Q: What does DFT-r2SCAN give for Zr3Ta14Mn13 [P4/mmm]?
A: The cell volume per atom is 15.2 Å³ per atom.

Task: estimate the r²SCAN+U result for CuV2O4 [C2/c].
Answer: K0 168 GPa